Computed values

At the PBE0-D3(BJ) level, the gas-phase reaction TiF4 + NH3 → TiF3(NH2) + HF shows a magnitude of the transition state's imaginary frequency of 78 cm-1, a N-H distance in the transition state (breaking bond) of 1.561 Å, a Ti-F distance in the transition state (breaking bond) of 2.355 Å, a F-H distance in the transition state (forming bond) of 0.994 Å and a Ti-N distance in the transition state (forming bond) of 1.958 Å.

According to PBE0-D3(BJ), the gas-phase reaction CH2CHCHCCH2 → CH2CCHCCH + H2 has a magnitude of the transition state's imaginary frequency of 1182 cm-1, a shortest C-H distance in the transition state (breaking bond) of 1.572 Å, a longest C-H distance in the transition state (breaking bond) of 1.583 Å and a H-H distance in the transition state (forming bond) of 0.925 Å.

According to PBE0-D3(BJ), the gas-phase reaction GeMe3(OiPr) → GeMe3(OH) + propene has a magnitude of the transition state's imaginary frequency of 1909 cm-1, a C-H distance in the transition state (breaking bond) of 1.411 Å, a O-C distance in the transition state (breaking bond) of 1.869 Å and a O-H distance in the transition state (forming bond) of 1.236 Å.

According to PBE0-D3(BJ), the gas-phase reaction AsEt3 + NH3 → AsEt2(NH2) + C2H6 has a magnitude of the transition state's imaginary frequency of 453 cm-1, a N-H distance in the transition state (breaking bond) of 1.084 Å, a As-C distance in the transition state (breaking bond) of 2.626 Å, a C-H distance in the transition state (forming bond) of 1.774 Å and a As-N distance in the transition state (forming bond) of 2.045 Å.

According to PBE0-D3(BJ), the gas-phase reaction ZrCp2Me2 + HF → ZrCp2MeF + CH4 has a magnitude of the transition state's imaginary frequency of 167 cm-1, a F-H distance in the transition state (breaking bond) of 1.026 Å, a Zr-C distance in the transition state (breaking bond) of 2.407 Å, a C-H distance in the transition state (forming bond) of 1.570 Å and a Zr-F distance in the transition state (forming bond) of 2.634 Å.

At the PBE0-D3(BJ) level, the gas-phase reaction Ru(hfac)3 + H2O → Ru(OH)(hfac)2 + Hhfac (hfac: hexafluoroacetylacetonato) shows a magnitude of the transition state's imaginary frequency of 960 cm-1, a O-H distance in the transition state (breaking bond) of 1.337 Å, a Ru-O distance in the transition state (breaking bond) of 2.142 Å, a O-H distance in the transition state (forming bond) of 1.132 Å and a Ru-O distance in the transition state (forming bond) of 1.957 Å.

According to PBE0-D3(BJ), the gas-phase reaction Sb(NEt2)3 + H2O → Sb(NEt2)2(OH) + HNEt2 has a magnitude of the transition state's imaginary frequency of 887 cm-1, a O-H distance in the transition state (breaking bond) of 1.277 Å, a Sb-N distance in the transition state (breaking bond) of 2.210 Å, a N-H distance in the transition state (forming bond) of 1.213 Å and a Sb-O distance in the transition state (forming bond) of 2.520 Å.

According to PBE0-D3(BJ), the gas-phase reaction SiH3Cl → SiHCl + H2 has a magnitude of the transition state's imaginary frequency of 1207 cm-1, a shortest Si-H distance in the transition state (breaking bond) of 1.511 Å, a longest Si-H distance in the transition state (breaking bond) of 1.658 Å and a H-H distance in the transition state (forming bond) of 1.214 Å.

According to PBE0-D3(BJ), the gas-phase reaction Sr(NEt2)2 → SrH(NEt2) + EtN=CHMe has a magnitude of the transition state's imaginary frequency of 175 cm-1, a C-H distance in the transition state (breaking bond) of 2.401 Å, a Sr-N distance in the transition state (breaking bond) of 2.552 Å and a Sr-H distance in the transition state (forming bond) of 2.244 Å.

According to PBE0-D3(BJ), the gas-phase reaction Si(NMe2)3(NEtMe) → SiH(NMe2)3 + MeN=CHMe has a magnitude of the transition state's imaginary frequency of 543 cm-1, a C-H distance in the transition state (breaking bond) of 1.925 Å, a Si-N distance in the transition state (breaking bond) of 1.916 Å and a Si-H distance in the transition state (forming bond) of 1.677 Å.

According to PBE0-D3(BJ), the gas-phase reaction SiH3Cl + NH3 → SiH3(NH2) + HCl has a magnitude of the transition state's imaginary frequency of 120 cm-1, a N-H distance in the transition state (breaking bond) of 1.075 Å, a Si-Cl distance in the transition state (breaking bond) of 2.786 Å, a Cl-H distance in the transition state (forming bond) of 1.886 Å and a Si-N distance in the transition state (forming bond) of 1.865 Å.

At the PBE0-D3(BJ) level, the gas-phase reaction Ti(OEt)4 + NH3 → Ti(NH2)(OEt)3 + EtOH shows a magnitude of the transition state's imaginary frequency of 873 cm-1, a N-H distance in the transition state (breaking bond) of 1.342 Å, a Ti-O distance in the transition state (breaking bond) of 2.137 Å, a O-H distance in the transition state (forming bond) of 1.146 Å and a Ti-N distance in the transition state (forming bond) of 2.108 Å.

At the PBE0-D3(BJ) level, the gas-phase reaction ReO3Me + NH3 → ReO3(NH2) + CH4 shows a magnitude of the transition state's imaginary frequency of 1476 cm-1, a N-H distance in the transition state (breaking bond) of 1.284 Å, a Re-C distance in the transition state (breaking bond) of 2.448 Å, a C-H distance in the transition state (forming bond) of 1.390 Å and a Re-N distance in the transition state (forming bond) of 2.106 Å.

At the PBE0-D3(BJ) level, the gas-phase reaction TaF4(NHMe) → TaHF4 + HN=CH2 shows a magnitude of the transition state's imaginary frequency of 308 cm-1, a C-H distance in the transition state (breaking bond) of 1.984 Å, a Ta-N distance in the transition state (breaking bond) of 2.262 Å and a Ta-H distance in the transition state (forming bond) of 1.844 Å.

According to PBE0-D3(BJ), the gas-phase reaction TaF4(NMe2) → TaHF4 + MeN=CH2 has a magnitude of the transition state's imaginary frequency of 315 cm-1, a C-H distance in the transition state (breaking bond) of 1.908 Å, a Ta-N distance in the transition state (breaking bond) of 2.249 Å and a Ta-H distance in the transition state (forming bond) of 1.844 Å.

According to PBE0-D3(BJ), the gas-phase reaction P(OEt)3 → P(OH)(OEt)2 + C2H4 has a magnitude of the transition state's imaginary frequency of 1607 cm-1, a C-H distance in the transition state (breaking bond) of 1.291 Å, a O-C distance in the transition state (breaking bond) of 2.093 Å and a O-H distance in the transition state (forming bond) of 1.397 Å.